DFT results

We ran transition-state theory on optB88-vdW//r2SCAN+rVV10 on RuO4 adsorbed on a full inhibitor layer of 1,3-dimethylimidazol-2-ylidene (bound by IMe → C5H7N2* + ½ H2; 3.4 per nm²), less one molecule per cell, on bare TiN(100) slab (1.78 nm² cell) (remark: not checked against measurements; its electronic state is in doubt; with estimated vibrations) and found that its Arrhenius activation energy of molecular desorption (250 °C) is 6.63 eV, its log10 of the rate constant of molecular desorption in s⁻¹ (150 °C) is -61.2, its log10 of the rate constant of molecular desorption in s⁻¹ (250 °C) is -46.1 and its log10 of the rate constant of molecular desorption in s⁻¹ (350 °C) is -35.9.
When an O vacancy near the interface of nitrided SiO2 on the polar faces of 4H-SiC (0.6 Å into the amorphous SiO2 from interface 2, the C face, (000-1), of 4H-SiC against nitrided SiO2, at a site bonded to 1 C + 1 Si, Fermi level at the VBM of 4H-SiC, against O2 molecules) is calculated with HISS (remark: one site in one model; not checked against measurements), the formation energy (charge 0) is 2.71 eV, the formation energy (charge -1) is 8.21 eV and the formation energy (charge -2) is 12.38 eV.
We ran HISS on V_O in amorphous In-Zn-O (In:Zn = 2:1 at. ratio) (mean over sites, Fermi level at the conduction band minimum, against ½O2) (remark: a learned potential made the glass; not checked against measurements; some of its traps are shallow in r2SCAN, and may ionise in a larger cell) and found that its formation energy (charge 0) is 3.54 eV.
When non-polar orthorhombic (Pbcn) HfO2 (clamped to the polar phase's (001) plane at 0% biaxial strain, in its own lowest orientation) is calculated with r2SCAN+rVV10 (remark: not checked against measurements), the shortest edge of the pseudocubic cell is 5.019 Å, the middle edge of the pseudocubic cell is 5.231 Å and the longest edge of the pseudocubic cell is 5.617 Å.
When the reaction SiClF* → SiF* + Cl* on Si-terminated IrSi(011) (axes b < a < c) is calculated with r2SCAN+rVV10//rev-vdW-DF2 (remark: the same calculation in rev-vdW-DF2 missed its lab check), the activation barrier from the adsorbed reactant is 0.51 eV.
We ran a collision-limit estimate on PBE0-D3(BJ) on the gas-phase reaction InMe2(CF3) → InMe(CF3) + Me (remark: not checked against measurements) and found that its log10 of an upper bound on the high-pressure rate constant in s⁻¹ (200 °C) is -11.0, its log10 of an upper bound on the high-pressure rate constant in s⁻¹ (300 °C) is -6.0 and its log10 of an upper bound on the high-pressure rate constant in s⁻¹ (400 °C) is -2.5.
We ran rev-vdW-DF2 on the dissociation of adsorbed CO2 into adsorbed CO and O on C-precovered Ir(111) (3.9 C atoms per nm²) (1.03 nm² cell) (remark: the search may have missed a lower arrangement of the layer) and found that its C-O distance in the transition state (breaking bond) is 1.85 Å, its magnitude of the transition state's imaginary frequency (rigid slab) is 343 cm-1, its net Bader charge on the adsorbate in the transition state is -0.69 e and its zero-point correction to the forward barrier is -0.05 eV.
We ran DFT-r2SCAN on an O atom (bonded to 1 Ga and 3 Zn; 3.91 Å from the defect) at an O vacancy (charge +2; the missing O was bonded to 1 In, 1 Ga and 1 Zn; nearest metals Ga at 2.0 Å, Zn at 2.1 Å, In at 2.3 Å, Ga at 2.6 Å and Ga at 3.3 Å) in InGaZnO4 (amorphous, low density, 5.53 g/cm³) (remark: such values missed their lab check; a learned potential made the glass; includes a lasting rearrangement of the glass) and found that its quadrupole coupling C_Q of ¹⁷O is -3.90 MHz and its field-gradient asymmetry η is 0.41.
We ran ωB97X-D3(BJ) on the ligand-exchange pathway from WCl5 + AlI3 to WCl4I + AlClI2 in the gas phase and found that its W-Cl distance (reacting bond in the first reactant) is 2.30 Å, its W-Cl Mayer bond order (reacting bond in the first reactant) is 1.10, its Hirshfeld charge on the W in the first reactant is 0.51 e, its Al-I distance (reacting bond in the second reactant) is 2.43 Å, its Al-I Mayer bond order (reacting bond in the second reactant) is 1.29 and its Hirshfeld charge on the Al in the second reactant is 0.35 e.
When the gas-phase reaction MoCl5 + cyclo[NHSiH2NHSiH2] → Mo(NHSiH2NHSiH2Cl)Cl4 (second reactant: a molecular model of a silazane ring of two Si; surface modeled: silicon nitride) is calculated with ωB97X-D3(BJ), the Mo-Cl distance (broken bond, in the product) is 4.49 Å, the Mo-Cl Mayer bond order (broken bond, in the product) is 0.00, the Mo-N distance (new bond in the product) is 1.86 Å, the Mo-N Mayer bond order (new bond in the product) is 1.30, the Si-Cl distance (new bond in the product) is 2.06 Å and the Si-Cl Mayer bond order (new bond in the product) is 1.11.
When an O atom (neighbours In at 2.18 Å (which has 6 O), In at 2.21 Å (6 O), In at 2.28 Å (7 O), In at 2.30 Å (6 O)) in amorphous In-Ga-O with In:Ga = 1:1 (defect-free, quenched sample 4, 1 eV broadening, energy scale calibrated to ZnO's measured peak) is calculated with r2SCAN with a full core hole (remark: not checked against measurements; a learned potential made the glass), the peak cross-section of the O K-edge absorption (1st of 3 peaks) is 1.18 Mb, the peak cross-section of the O K-edge absorption (2nd of 3 peaks) is 0.98 Mb and the peak cross-section of the O K-edge absorption (3rd of 3 peaks) is 0.36 Mb.
When Sr-substituted polar orthorhombic Hf0.5Zr0.5O2 with Sr on 3.12% of cation sites and 1.56% of the O sites vacant to compensate it ((111) film at -1% biaxial strain, one quasi-random Zr16Hf15SrO63 cell) is calculated with r2SCAN+rVV10, the effective coordination number of Sr is 6.3, the mean bond length of Sr is 2.434 Å, the effective coordination number of Hf is 6.7, the mean bond length of Hf is 2.122 Å, the effective coordination number of Zr is 6.7 and the mean bond length of Zr is 2.137 Å.